First-principles data

We ran TASK on Y2ScInN4 in Cmmm and found that its computed smallest direct gap is 1.814 eV.
We ran DD-r²SCANH on rhombohedral tungsten(IV) sulfide and found that its computed smallest direct gap is 2.390 eV. When it is measured, the smallest direct gap is 2.06 eV (3R, 77 K, A exciton transition energy, exciton binding not added).